{"formula": "Y3Mg3RhAu2", "sg": "P-62m", "xc": "r2SCAN", "field gradient Vzz (Rh) [×10²¹ V/m²]": 1.23, "field gradient's asymmetry (Rh)": 0.00}
{"formula": "C9H9NO2", "sg": "P-1, #2", "xc": "r²SCAN+rVV10", "field gradient Vzz (N) [×10²¹ V/m²]": -6.04, "field gradient's asymmetry (N)": 0.32, "quadrupole coupling size (N) [MHz]": 2.99, "highest NQR line (N) [MHz]": 2.48}
{"formula": "BaAg2SiTe2Se2", "sg": "C2, #5", "xc": "r²SCAN+rVV10", "field gradient Vzz (Ag) [×10²¹ V/m²]": -12.1, "field gradient's asymmetry (Ag)": 0.39, "field gradient Vzz (Ba) [×10²¹ V/m²]": -3.40, "field gradient's asymmetry (Ba)": 0.47, "quadrupole coupling size (Ba) [MHz]": 19.4, "highest NQR line (Ba) [MHz]": 10.0}
{"formula": "FeF2 (iron(II) fluoride)", "sg": "Pbca, #61", "xc": "r²SCAN+U", "field gradient Vzz (Fe) [×10²¹ V/m²]": 16.3, "field gradient's asymmetry (Fe)": 0.44, "field gradient Vzz (F) [×10²¹ V/m²]": -6.68, "field gradient's asymmetry (F)": 0.24}
{"formula": "LaAuSn2", "sg": "P21/m, #11", "xc": "r2SCAN", "field gradient Vzz (La) [×10²¹ V/m²]": -2.97, "field gradient's asymmetry (La)": 0.56, "quadrupole coupling size (La) [MHz]": 14.8, "highest NQR line (La) [MHz]": 3.07}
{"formula": "YP3O9 (yttrium metaphosphate)", "sg": "Cc, #9", "xc": "r2SCAN", "field gradient Vzz (Y) [×10²¹ V/m²]": -3.32, "field gradient's asymmetry (Y)": 0.47}
{"formula": "KBeGaCl4", "sg": "P21/m, #11", "xc": "r²SCAN+rVV10", "field gradient Vzz (K) [×10²¹ V/m²]": -1.26, "field gradient's asymmetry (K)": 0.42, "quadrupole coupling size (K) [MHz]": 1.84, "highest NQR line (K) [MHz]": 0.948, "field gradient Vzz (Be) [×10²¹ V/m²]": 0.065, "field gradient's asymmetry (Be)": 0.85}
{"formula": "BaMgGaGe2", "sg": "I-4m2, #119", "xc": "r2SCAN", "field gradient Vzz (Ba) [×10²¹ V/m²]": 5.54, "field gradient's asymmetry (Ba)": 0.00, "quadrupole coupling size (Ba) [MHz]": 31.6, "highest NQR line (Ba) [MHz]": 15.8, "field gradient Vzz (Mg) [×10²¹ V/m²]": -0.49, "field gradient's asymmetry (Mg)": 0.00}